Ti4PtGa (space group I422), +1.6% biaxial strain in the (110) plane
functional: DFT-r2SCAN
DOS within ~0.2 eV of E_F: 1.223 states/eV per atom
E_strained − E_unstrained: 2.484 meV per atom
mean in-plane stress σ_∥ (positive = tensile): 1.624 GPa

PtCu3 (space group Pm-3m), -3% uniaxial strain along [110]
functional: rVV10
DOS within ~0.2 eV of E_F: 0.460 states/eV per atom
E_strained − E_unstrained: 6.305 meV per atom
σ_uniaxial (tensile > 0): -5.430 GPa